Calculated properties

Task: estimate the PBEsol on HSE06 geometries result for substitutional Zr in C (#227) (charge +1, spin 1/2, about Cs symmetry, nucleus: C with 4 C at 1.51 to 1.55 Å, 2.25 Å from the atom with the most spin, mean of 2 alike).
Answer: isotropic ¹³C hyperfine coupling constant 5.96 MHz, anisotropic ¹³C HFC A_aniso (A∥ = A_iso + 2A_aniso) 1.77 MHz and atomic spin population (Voronoi partitioning) 0.013 electrons

Task: estimate the HSE06 result for Cu on the Si site in beta-SiC (3C polytype, charge -2, spin 1/2, about C1 symmetry, nucleus: C with 4 Si at 1.87 to 1.91 Å, 4.76 Å from the atom with the most spin, the lower in isotropic coupling's size of 2 such).
Answer: isotropic ¹³C hyperfine coupling constant 9.03 MHz, anisotropic ¹³C HFC A_aniso (A∥ = A_iso + 2A_aniso) 1.56 MHz, atomic spin population (Voronoi partitioning) 0.014 electrons, site-projected net spin of s character (PAW sphere) 0.001 electrons and site-projected net spin of p character (PAW sphere) 0.008 electrons